Simulation summary

[r²SCAN] monoclinic SrRh2As2 (space group P21/c, No. 14), point defect Y_Sr, site fraction 1/8: a-axis length = 4.224 Å, cell length b = 11.19 Å, c lattice constant = 8.435 Å, average distance from the dopant site to its 17 nearest neighbors = 3.427 Å, ΔV_atom/V_atom = -1.825 %
[r2SCAN+D3(BJ)] Hf2SSe2Te (space group Pm): a-axis length = 6.431 Å, cell length b = 3.767 Å, c lattice constant = 6.510 Å, volumetric mass density = 7.102 g/cm3, mean nearest-neighbour distance = 2.631 Å, mean separation ⟨d⟩ between hafnium and its 6 closest neighbors = 2.685 Å